First-principles data

rhombohedral SrBa₆Br₁₄ (R3̄) by r2SCAN meta-GGA → density 4.25 g/cm³, energy above competing phases 6 meV/atom, cohesive energy 4.08 eV/atom
triclinic Sc₂MgO₄ (P1̄) by r2SCAN+U → density 3.76 g/cm³